Computed values

Compound	Symmetry	System	Theory	Remark	Result
K2Tc3S6	C2/c	-	r2SCAN+rVV10	-	E_form -1.00 eV atom⁻¹
Sr2MgGe2O7	P-421m	(101) surface	DFT-r2SCAN	-	surface energy per unit area 0.99 J m⁻²
MgAs2O4	P42/mbc	-	DFT-r2SCAN	-	E_form -1.82 eV atom⁻¹
GaAlAsP	R3m	(01-18) surface	DFT-r2SCAN	-	surface energy per unit area 0.87 J m⁻²
Sc8As4Se3	C2/m	-	r2SCAN+rVV10	-	density 4.70 g/cm^3; energy above the convex hull of competing phases 55 meV atom⁻¹; cohesive energy 5.21 eV atom⁻¹; N(EF) 0.47 per eV per atom
TlAsO2	Cc	(010) surface	band alignment in G0W0 (on r2SCAN's bands)	a learned potential puts a cut that couldn't be used 0.06 J/m² lower	G0W0 ionization potential 6.55 eV; electron affinity χ at the G_0W_0 level 2.77 eV; G0W0 hole injection barrier from GaAs at the lowest-energy surface 0.81 eV; G0W0 limiting barrier height from GaAs 0.81 eV; ΔEc relative to GaAs (G0W0, most stable surface) 1.39 eV
SrGa8Ge3Br32	C2/m	-	rev-vdW-DF2	-	density 3.84 g/cm^3; energy above the convex hull of competing phases 17 meV atom⁻¹
CdSnBiSb	R3m	-	r2SCAN+rVV10	-	E_form 0.09 eV atom⁻¹